Computed values

formula  space group  case  lab value  method  result
NiAs-type barium oxide  -  -2.4% biaxial strain in the (11-20) plane  unstrained BaO (rock-salt, Fm-3m): refractive index 1.98 (at 589 nm)  GGA-PBEsol  strong-absorption onset (α = 10 μm⁻¹) 3.666 eV; 589 nm reflectivity 16.41 %; optical constant n at 589 nm 2.362; extinction coefficient k at 589 nm 0.000; optical constant n at 193 nm 2.368; extinction coefficient k at 193 nm 1.231
MnCoSn  I4mm  -  -  GGA-PBEsol  average DOS within approximately ±0.2 eV of the Fermi level 1.022 states/eV per atom; mean Fermi velocity ⟨vF⟩ 2.672 10⁵ m/s; spin polarization around the Fermi energy -51.11 %; largest on-site spin moment 3.135 Bohr magnetons